rev-vdW-DF2 run on SiH3SiHSiH3 adsorbed on Si-terminated tetragonal MoSi2(112) finished: shortest bond from adsorbate Si to surface Si = 2.35 Å, r(Si–H) within the adsorbate = 1.50 Å, Si–Si bond length in the adsorbate = 2.35 Å
rev-vdW-DF2 run on SiH2SiH2 adsorbed on Si-terminated ZrSi2(021) (axes c < a < b) finished: shortest bond from adsorbate Si to surface Si = 2.33 Å, closest Si(ads)–Zr(surf) contact = 2.98 Å, closest H(ads)–Zr(surf) contact = 2.18 Å, longest intra-adsorbate Si-H bond length = 1.57 Å, Si–Si bond length in the adsorbate = 2.37 Å